{"formula": "LiTa₂Ru₃", "sg": "P4/mmm", "xc": "r2SCAN", "colour CIELAB (L*)": 79, "colour CIELAB (a*)": 0.00, "colour CIELAB (b*)": 1, "colour CIELAB (C*)": 1}
{"formula": "Mg₄PtCu", "sg": "I422", "xc": "r2SCAN", "colour CIELAB (L*)": 91, "colour CIELAB (a*)": -2, "colour CIELAB (b*)": 4, "colour CIELAB (C*)": 5}